Calculated properties

perovskite BaZrO<sub>3</sub> supercell of 8 formula units with 2 Ba replaced by Na and 1 O removed, minimum-energy arrangement among those tried, cell and ions relaxed to zero stress, Pmm2
functional: PBEsol
remark: not checked against measurements
lowest optical phonon frequency ω(Γ) for the 39-atom cell with no LO-TO correction: 31 cm^-1
Gamma-point frequency of the top optical branch (39-atom cell, nonanalytic term omitted): 854 cm^-1